DFT results

| formula | symmetry | system | functional | remark | result |
|---|---|---|---|---|---|
| MnB4 | Immm, No. 71 | ↑↑↓ spin order | HSE12s | - | magnetic moment 0.1 μB/atom |
| ordered Cd0.8Zn0.2S0.2Te0.8 | R3m, No. 160 | - | HSE | - | calculated min. direct gap 1.171 eV; directionally averaged hole effective mass (harmonic mean) 0.274 m₀ |
| TmCuGe | P6_3mc, No. 186 | +2.4% axial strain in the [11-20] direction | GGA-PBEsol | - | magnetic moment 0.5 μB/atom |
| GdSb2 | P4/nmm | - | GGA-PBEsol | - | calculated E_g 0.0 eV |
| ZrGeO4 | I41/a | +4.5% shear strain between [100] and [001] | mBJ | - | calculated E_g 5.3 eV |
| C2H18HgN2O12S2 | P-1, No. 2 | P = 1 GPa | rVV10 | doubtful: the cell isn't fully relaxed | V/N 9 Å3/atom |
| cubic CaSiO3 perovskite | Pm-3m | -1.5% biaxial strain in the (001) plane | rMGGAC | doubtful: the run may have ended in a false, metastable or unconverged electronic or spin state | calculated E_g 5.5 eV |
| Ba2CuO3 | Immm, No. 71 | -1.6% biaxial strain parallel to (001) | r²SCAN | - | density of states within about 0.2 eV of the Fermi energy 0.117 states/eV per atom; elastic strain energy 4.897 meV per atom; mean in-plane normal stress in the tension-positive convention -2.713 GPa |
| ordered Hf0.5Zr0.5Fe2 | F-43m, No. 216 | -1% axial strain in the [001] direction | HSE | - | magnetic moment 1.3 μB/atom |
| ZrPd8 | I4/mmm, No. 139 | - | r²SCAN | - | elastic modulus C33 222.7 GPa; elastic modulus C44 87.78 GPa; ν (Hill average) 0.355; polycrystalline longitudinal sound velocity 4.797 km s⁻¹; polycrystalline transverse sound velocity 2.277 km s⁻¹; elastic-constant Debye temperature T_D 306.4 K |
| CaPdSn2 | Cmcm, No. 63 | - | GGA-PBEsol | - | V/N 24 Å3/atom |
| NbCuAl | Imma, No. 74 | - | HSE | - | bulk elastic modulus 164 GPa |